Calculated properties

formula & space group & functional & result \\
\hline
double perovskite Ba$_2$ScSbO$_6$ & - & r²SCAN & √⟨u²⟩ per Cartesian component for Ba at 298 K 0.072 angstrom; √⟨u²⟩ per Cartesian component for Sc at 298 K 0.060 angstrom; √⟨u²⟩ per Cartesian component for Sb at 298 K 0.048 angstrom; √⟨u²⟩ per Cartesian component for O at 298 K 0.081 angstrom \\
DyAgSn & P63mc & r²SCAN & √⟨u²⟩ per Cartesian component for Dy at 298 K 0.084 angstrom; √⟨u²⟩ per Cartesian component for Ag at 298 K 0.100 angstrom; √⟨u²⟩ per Cartesian component for Sn at 298 K 0.082 angstrom \\
Sr$_2$MnAsO$_6$ & I4/m & r2SCAN+U & √⟨u²⟩ per Cartesian component for Sr at 298 K 0.075 angstrom; √⟨u²⟩ per Cartesian component for Mn at 298 K 0.061 angstrom; √⟨u²⟩ per Cartesian component for As at 298 K 0.053 angstrom; √⟨u²⟩ per Cartesian component for O at 298 K 0.083 angstrom \\
trigonal cesium iron molybdenum oxide CsFeMo2O8 & #147 & r2SCAN+U & √⟨u²⟩ per Cartesian component for Cs at 298 K 0.151 angstrom; √⟨u²⟩ per Cartesian component for Fe at 298 K 0.111 angstrom; √⟨u²⟩ per Cartesian component for Mo at 298 K 0.109 angstrom; √⟨u²⟩ per Cartesian component for O at 298 K 0.148 angstrom \\